First-principles data

[r2SCAN] F3TlYb [Pm-3m]: absorption edge at α = 10 μm⁻¹ = 5.040 eV, power reflection coefficient at 589 nm = 7.794 %, refractive index at 589 nm = 1.775, extinction coefficient at 589 nm = 0.000, refractive index at 193 nm = 2.166, extinction coefficient at 193 nm = 0.854